HSE06+D3(BJ) run on TaPt₂S₂Se₄ (space group Cm), neutral S-site vacancy (next to 2 Pt and 1 Ta), periodic cell with 27 atoms finished: density of states within about 0.4 eV of the Fermi level = 0.255 states/eV per atom
r2SCAN+rVV10 run on BaPdSbO₆ (space group P312), neutral interstitial H atom, periodic cell with 27 atoms finished: density of states within about 0.4 eV of the Fermi level = 0.543 states/eV per atom
r2SCAN run on Ti₄C₃O (space group Pm3̄m) finished: transverse speed of sound in a polycrystal = 6.260 km/s, elastic Debye temperature = 954.6 K
LDA run on Ga₄AlAs₅(010) surface (space group Cm), 6.0-Å-thick slab finished: electron affinity = 4.95 eV